DFT results

crystal & space group & system & experiment & functional & result \\
\hline
B2 PdAl & - & [110]–[001] shear strain: +2.25% & - & AM05 & density of states N(E) averaged over approximately EF ± 0.2 eV 0.316 states/eV per atom; average vF 10.37 10⁵ m/s; strain energy per atom 2.111 meV per atom; τ_shear 2.215 GPa \\
Ga5Al2As4Sb3 & R3m, rhombohedral & -1% biaxial strain parallel to (10-10) & - & DFT-PBEsol & average volume per atom 24.9 Å^3/atom \\
D022-Mn3Ga & I4/mmm & - & saturation moment per atom = 0.25 μB (tetragonal D0_22, approximate value) & DFT-r2SCAN & magnetic moment per atom 0.50 μB per atom \\
MgTaCo2 & P4/mmm, tetragonal & +1.6% biaxial strain in (001), no Poisson relaxation & - & MS-B86bl & calculated E_gap 0.00 eV \\
LuZrF6 & Fm-3m, cubic & - & - & DFT-HSE06 & calculated E_gap 0.00 eV \\
Cu2ZnSnO4 & C2/m, monoclinic & - & - & DFT-HSE06 & calculated E_gap 1.81 eV \\
ordered In0.25Al0.75N & P3m1, trigonal & uniaxially strained by +1% along [0001] & - & GLLB-SC & calculated minimum direct energy gap 2.526 eV \\
Co2HfSi2 & I4/mmm & +1.2% shear strain between [100] and [001] & - & DFT-r2SCAN & average nearest-neighbor distance 2.340 Å; shortest center-to-vertex distance in the Hf coordination polyhedron 2.850 Å; first-shell Hf bond distance (max.) 3.041 Å \\
tetragonal silicon disulfide & I-42d, tetragonal & +1.6% biaxial strain in (001), no Poisson relaxation & - & GW (G₀W₀@r²SCAN) & calculated minimum direct energy gap 5.025 eV \\
KNaLi2Se2 & P4mm & - & - & r²SCAN+D3(BJ) & strong-absorption onset (α = 10 μm⁻¹) 4.131 eV; power reflection coefficient at 589 nm 13.29 %; index of refraction at 589 nm 2.147; optical extinction coefficient at a wavelength of 589 nm 0.000; index of refraction at 193 nm 2.248; optical extinction coefficient at a wavelength of 193 nm 1.217 \\
Al5NP3As & R3m, rhombohedral & - & - & MACE-MPA-0 (machine-learned potential) & Hill shear modulus 32.65 GPa; VRH Young's modulus 88.05 GPa; elastic constant C11 131.5 GPa; elastic constant C12 79.92 GPa; elastic constant C13 65.51 GPa; elastic constant C33 193.6 GPa \\
ScHf3N4 & Cmmm & - & - & DFT-r2SCAN & average volume per atom 11.5 Å^3/atom \\
SnSi4C & Imm2 & - & - & DFT (LDA) & density of states N(E) averaged over approximately EF ± 0.2 eV 0.241 states/eV per atom \\
Fe3PtB2 & Fmm2 & - & - & DFT (LDA) & magnetic moment per atom 1.02 μB per atom \\
Rb4Li2BiSb & Amm2, orthorhombic & - & - & evGW0@PBEsol & calculated minimum direct energy gap 1.386 eV \\
Cd3MgSe3Te & P3m1, trigonal & - & - & DFT (LDA) & average volume per atom 28.4 Å^3/atom \\
Cs2Rb2AuBr3 & Cmmm & - & - & r²SCAN+D4 & ω_max(Γ) of the simulation cell 92.99 cm⁻¹; mixing energy relative to Cs4AuBr3 and Rb4AuBr3 in the Cmmm structure 9.579 meV per atom \\
MgY3O & Pm-3m & - & - & DFT (LDA) & Hill shear modulus 52.61 GPa; VRH Young's modulus 129.4 GPa; elastic constant C11 145.7 GPa; elastic constant C12 46.62 GPa; elastic constant C44 54.76 GPa; Poisson's ratio from the Hill-averaged bulk and shear moduli 0.229 \\
CaZrN2 & R-3m, rhombohedral & - & - & M06-SX & calculated minimum direct energy gap 2.440 eV \\
CuPt-ordered In2SbAs & R3m & - & - & DFT-r2SCAN & crystallographic density Dx 5.560 g/cm³; average nearest-neighbor distance 2.697 Å; a 4.480 Å; c 21.97 Å; mean distance d_avg of the 4 nearest atoms from the Sb site 2.799 Å \\
Mg3Y2Zr & P4/mmm, tetragonal & - & - & DFT-r2SCAN & density of states N(E) averaged over approximately EF ± 0.2 eV 0.939 states/eV per atom; Drude plasma energy ħω_p averaged over directions 2.059 eV; bare in-plane plasma frequency ωp,ab 2.160 eV; Drude plasma energy ħω_p along the c axis 1.839 eV; orientation-averaged ρλ product 31.05 10⁻¹⁶ Ω m²; basal-plane ρλ 27.38 10⁻¹⁶ Ω m² \\
MgAgAs-type TiPtGe & - & uniaxially strained by -1% along [001] & - & DFT-r2SCAN & strain energy per atom 0.726 meV per atom; uniaxial stress (+ tensile, − compressive) -1.249 GPa \\
Ca4TeSF4 & C2/m, monoclinic & - & - & SevenNet-0 (machine-learned potential) & Hill shear modulus 25.65 GPa; VRH Young's modulus 65.33 GPa; Poisson's ratio from the Hill-averaged bulk and shear moduli 0.273; longitudinal sound velocity vl (polycrystalline) 4.968 km s⁻¹; polycrystalline transverse sound velocity 2.775 km s⁻¹; Debye temperature derived from elastic moduli 340.3 K \\
β-TaNO & - & - & - & DFT-r2SCAN & min. optical phonon freq. at Γ (imag. as negative) 129.7 cm⁻¹; average lattice thermal conductivity at 300 K 24.41 W/(m·K); average lattice thermal conductivity of the isotopically pure crystal at 300 K 24.43 W/(m·K) \\